First-principles data

At the HSE06 hybrid DFT level, Ca3CuRhO6 (C2/c) shows a calculated min. direct gap of 1.61 eV.

According to HSE06 hybrid DFT, Ba2Mn3O8 (C2/m) has a calculated min. direct gap of 3.16 eV.

At the HSE06 hybrid DFT level, K2EuF6 (Immm) shows a calculated min. direct gap of 1.12 eV.

According to HSE06 hybrid DFT, Ca7SeCl12 (R-3) has a calculated min. direct gap of 5.80 eV and a calculated Eg (with SOC) of 5.69 eV.

According to HSE06 hybrid DFT, Na2PuO4 (Pbam) has a calculated min. direct gap of 2.54 eV.

According to GW (G0W0 from r²SCAN), La3TaO7 (P-1) has a calculated min. direct gap of 5.75 eV, a Z factor at the valence band edge of 0.76, a QP renormalization factor Z_CBM of 0.80, a calculated Eg (with SOC) of 5.69 eV and a calculated Eg^dir (with SOC) of 5.71 eV. Measurements on La3TaO7 (orthorhombic weberite, Cmcm) find a band gap of 4.6 eV.

At the r2SCAN meta-GGA level, Cs2IrH4F10 (P21/c) shows a calculated min. direct gap of 0.69 eV.

At the HSE06 hybrid DFT level, Ca3P2 (Ia-3) shows a calculated min. direct gap of 2.59 eV and a calculated Eg (with SOC) of 2.59 eV.

At the HSE06 hybrid DFT level, ZnCo2SbO6 (P1) (remark: In HSE06's run a moment on Co fell from 1.95 to 0.01 μB. In many like cases that we examined, a state that kept its moment lay lower in HSE06, so this gap may be a higher state's, and far off) shows a calculated min. direct gap of 3.23 eV and a calculated Eg (with SOC) of 3.14 eV.

At the HSE06 hybrid DFT level, K3RuCl2F6 (P-3m1) shows a calculated min. direct gap of 2.09 eV.

At the HSE06 hybrid DFT level, Po2Se (P63mc) shows a calculated min. direct gap of 0.99 eV and a calculated Eg (with SOC) of 0.00 eV.

According to HSE06 hybrid DFT, RhTaO4 (I41md) has a calculated min. direct gap of 2.77 eV, a calculated Eg (with SOC) of 2.73 eV and a calculated Eg^dir (with SOC) of 2.75 eV.